Calculated properties

[r²SCAN] (100) Ni₅Ge surface (C2/m), 11.0 Å thin film: mean nearest-neighbor separation = 2.407 angstrom, z_max − z_min of the slab's atomic positions = 9.677 angstrom, minimum nearest-neighbour distance = 2.354 angstrom
[r²SCAN] RuPdF₆ (R3̄), Os_Ru, 1 out of 4: maximum site-projected spin moment = 1.438 Bohr magnetons
[PBEsol] TiSnO₃, Sn_Ti× in a sheet, 30-atom simulation cell: VBM depth below vacuum = 5.5 eV
[r²SCAN] (100) GaB₂As₂Sb surface (Imm2), 7.1 Å thin film: mean nearest-neighbor separation = 2.157 angstrom, z_max − z_min of the slab's atomic positions = 6.232 angstrom, minimum nearest-neighbour distance = 2.031 angstrom
[PBEsol] MnBaAs₂O₈ (C2/m) (remark: not the ground state; without LO-TO splitting): highest Γ-point phonon frequency = 882 cm^-1
[r2SCAN+D3(BJ)] TiS₅ (Cmcm), 2D slab, thickness of 3 layers: cleaving energy = 0.3 J/m^2
[r²SCAN] MoBe₁₂ (I4/mmm), Va_Mo×, supercell size: 52 atoms, chemical potential limit: Mo-rich: formation energy = 3.6 eV
[r2SCAN+D3(BJ)] In₃Se₄ (R3̄m), Lu_In (6-fold site), 1 out of 12: N(E) within ~0.4 eV of EF = 0.200 states/eV per atom
[r2SCAN+rVV10] Al₇InN₈ (Cm), Va_Al× (site 2 of 5), 32-atom simulation cell: cell spin magnetic moment = 3 Bohr magnetons, maximum site-projected spin moment = 0.612 Bohr magnetons
[r2SCAN+D4] Cd₆SSe₂Te₃ (C222), Sb_Se, 1 out of 4 (remark: doubtful): cell spin magnetic moment = 0.184 Bohr magnetons, maximum site-projected spin moment = 0.059 Bohr magnetons
[PBEsol+DMFT] TiTaCo4Pt2 (Pmm2), neutral Co vacancy (site 1 of 4), 32-atom cell: maximum dynamically screened moment of a d shell in the paramagnetic state = 0.660 Bohr magnetons, largest instantaneous d-shell magnetic moment = 1.598 Bohr magnetons
[SevenNet-0 (machine-learned potential)] ZnCd₃Se₂Te₂ (Pm), I_Se (next to 3 Cd and 1 Zn), 1 out of 8: energy of substitution = 0.1 eV